GLLB-SC gives MoS₂Se₂W [Pm] (ε_biax = -3% in the (001) plane) (remark: doubtful) an electron effective mass of 0.47 m_0.